compound & space group & functional & states at the Fermi level [per eV per atom] \\
\hline
Sr6ScRu2O12 & C2/m & r2SCAN meta-GGA & 0.25 \\
tetragonal In2 Ir3 V1 & P4/mmm, no. 123 & r2SCAN meta-GGA & 0.52 \\